First-principles data

crystal	symmetry	case	method	remark	result
hydroxylated monoclinic HfO2(-111), with 2.3 terminal OH and 2.3 bridging OH per nm², then modified (OH replaced by Br: 3.1 per nm²)	-	recoil ejection of Br from the surface, kick along the outward normal to the Br atom, which has 2 Br-Hf bonds to the surface and lies 0.29 Å below the highest atom, 1.31 nm² cell at 0 K, one trajectory after a recoil of 6.028 eV	r2SCAN molecular dynamics	-	highest force resisting the escape of Br from the surface 2.10 eV/Å; Br rise at F_max 0.76 Å; outgoing angle θ_out measured from the normal as the Br gets clear of the surface 15 deg; lateral kinetic energy of the Br atom as it clears the surface 0.10 eV; kinetic energy Ek of the slab as the bromine atom comes free of the surface 0.14 eV; maximum atomic displacement in the slab as the Br atom clears the surface 0.20 Å
reaction Al(CH3CH(CH2)CH3)2(hfac)* → Al(CH3CH(CH2)CH3)2* + hfac* on Al/Cu-terminated η2-CuAl(001) (axes b < c < a)	-	hfac: hexafluoroacetylacetonate	optB88-vdW//rev-vdW-DF2	the same calculation in rev-vdW-DF2 missed its lab check; only an estimate, as no saddle converged	activation barrier relative to the adsorbed reactant 1.37 eV; ETS relative to the gas-phase reactant -2.01 eV
gas-phase ligand exchange W((CH3)3CN)2(N(CH3)2)2 + AlH3 → WH((CH3)3CN)2(N(CH3)2) + AlH2(N(CH3)2)	-	-	ωB97M-V//ωB97X-D3(BJ)	not checked against measurements	ΔH of reaction at 298 K -39.4 kJ mol⁻¹; Gibbs free energy of reaction at 100 °C and 1 bar -47.2 kJ mol⁻¹; Gibbs free energy of reaction at 200 °C and 1 bar -50.4 kJ mol⁻¹; Gibbs free energy of reaction at 300 °C and 1 bar -53.7 kJ mol⁻¹; Gibbs free energy of reaction at 400 °C and 1 bar -57.2 kJ mol⁻¹
gallium arsenide (GaAs)	-	Zn_Ga center, ground-state configuration in each charge state	HSE	-	ΔEf (q = -1, EF = E_VBM) at a hydrostatic volume change ΔV/V0 = -1.5% -3 meV; ΔEf (q = -1, EF = E_VBM) at a hydrostatic volume change ΔV/V0 = +1.5% 2 meV; change in defect formation energy at -2% biaxial strain in the (001) plane for charge state -1, with the Fermi level at the VBM -91 meV; change in defect formation energy at +2% biaxial strain in the (001) plane for charge state -1, with the Fermi level at the VBM -139 meV; ΔEf (q = -1, EF = E_VBM) at -1% strain under uniaxial stress along [110] -61 meV; ΔEf (q = -1, EF = E_VBM) at +1% strain under uniaxial stress along [110] -34 meV
rhombohedral bismuth selenide	R-3m	B_Se center, Wyckoff site 3a, coordination number 6 with Bi ligands, mean distance 3.07 Å, each chemical potential equal to the energy per atom of the pure element	HSE	an unsure finite-size correction; not checked against measurements	formation energy with the Fermi level at midgap 2.48 eV; stable charge state q at midgap EF 5 e; formation energy at the VBM for charge state +5 0.39 eV
Al3As4In	P-43m	Ir_Al center, chemically ordered alloy	DD-RSH-CAM	a charge may not be stable	most positive stable charge 2 e
Zn in place of one Ti atom 3.1 Å below the Si/Ti-terminated TiSi(210) surface	-	axes b < c < a	rev-vdW-DF2	-	signed vertical distance of Zn above the clean slab's top atoms -2.60 Å; off-center displacement of Zn 0.56 Å; shortest Zn–Si distance 2.55 Å; shortest Zn–Ti distance 2.68 Å; q_Bader(Zn) 0.10 e; maximum host-atom displacement 0.37 Å
hydroxylated α-Al2O3(0001), with 15.3 bridging OH per nm²	-	reaction O-H* + O-Al(OMe)2* → (O)2Al(OMe)* + MeOH (later ligand exchange; following O-H* + Al(OMe)3 → O-Al(OMe)2* + MeOH; the grafted Al is bonded to one O and two OH of the surface), 1.37 nm² cell	transition-state theory on HSE06-D3(BJ)//r2SCAN+rVV10	r2SCAN+rVV10 missed its lab check on barriers; the products lie above the transition state	log₁₀ k at 100 °C (barrier crossing, k in s⁻¹) 9.1; log₁₀ k at 200 °C (barrier crossing, k in s⁻¹) 10.0; log₁₀ k at 300 °C (barrier crossing, k in s⁻¹) 10.5; log₁₀ k at 400 °C (barrier crossing, k in s⁻¹) 10.9
gas-phase reaction Ga(CH3)2(OH) + H2O → Ga(CH3)(OH)2 + CH4	-	-	ωB97X-D3(BJ)	-	ΔS‡(298 K, 1 bar) relative to separated reactants on the singlet surface -152.2 J/(mol K); ΔZPE‡ (singlet, relative to separated reactants) -1.6 kJ mol⁻¹
β-gallium oxide	-	Rh_Ga center, octahedral Ga site, neutral charge state, defect concentration 1 × 10²⁰ cm⁻³	HSE06 (partly with r2SCAN force constants) + T-matrix and Boltzmann transport	the same calculation in r2SCAN missed its lab check	average inverse relaxation time for phonon-defect scattering at 1.5 THz (force-constant change ΔK only) 0.44 ns⁻¹; average inverse relaxation time for phonon-defect scattering at 2 THz (force-constant change ΔK only) 1.6 ns⁻¹; average inverse relaxation time for phonon-defect scattering at 3 THz (force-constant change ΔK only) 5.2 ns⁻¹; average inverse relaxation time for phonon-defect scattering at 4 THz (force-constant change ΔK only) 24 ns⁻¹; average inverse relaxation time for phonon-defect scattering at 6 THz (force-constant change ΔK only) 46 ns⁻¹
Ir-doped Ru(10-11) (one substitutional dopant, site 4.4 Å below the surface)	-	-	rev-vdW-DF2	-	signed vertical distance of Ir above the clean slab's top atoms -4.37 Å; off-center displacement of Ir 0.01 Å; shortest Ir–Ru distance 2.65 Å; q_Bader(Ir) -0.36 e; maximum host-atom displacement 0.02 Å
zb-AlN:B,Gd with B on 8.33% and Gd on 8.33% of cation sites	-	cell and ions relaxed to zero stress, single Al40B4Gd4N48 SQS cell	r2SCAN+rVV10	-	Bader charge of Al (average) 2.48 e; Bader charge of Gd (average) 1.83 e; Bader charge of B (average) 2.14 e; Bader charge of N (average) -2.40 e